Computed values

Formula & Space group & Functional & Density of electronic states g(E) within roughly 0.4 eV on either side of the Fermi level [states/eV per atom] & Spin polarization ratio near the Fermi energy [%] & Maximum site-projected spin moment [μ_B] & ΔE_mix vs. R-3m HfZr2Co9 and R-3m HfZr2Fe9 [meV per atom] \\
\hline
Co7Fe2HfZr2 & C2, monoclinic & r²SCAN & 0.911 & -44.23 & 2.638 & -112.7 \\